- (101) surface of α-cristobalite SiO2 with a single-silanol density of 4.9 nm⁻², N atom (in C2H9N2Si; bonded to 2 H and Si; accepting an H bond from O, donating an H bond to O) of the adsorbed product of the step O-SiH(NMe2)2* + NH3 → O-SiH(NH2)(NMe2)* + HNMe2 (earlier: SiH(NMe2)3 binds at O-H and loses NMe2 as HNMe2), surface coverage 0.61 nm⁻²: r2SCAN on r2SCAN+rVV10 geometries (remark: the product may have lower forms) Q_Bader of N (ground state) -1.63 e, final-state partial charge on N from Bader analysis, including the charge of the core hole -1.38 e, Bader electron gain ΔN of the adsorbate in response to core ionization (overestimates the transferred charge) 0.14
- monoclinic HfO2(001) after fluorination, with 7.6 F atoms/nm² in bridge sites, F atom (bonded to C; F-C 1.37 Å; one of 3 alike) of intact adsorbed hexafluoroacetylacetone (enol), surface coverage 0.95 nm⁻²: HSE06 ΔSCF on r2SCAN+rVV10 geometries (remark: not checked against measurements; one of several forms of this termination; the surface is metastable, as it has a lower form; at best metastable, as a reacted form is lower) core-level F 1s binding-energy shift (relative to F bonded to C in gaseous Hhfac, F-C 1.35 Å) -1.46 eV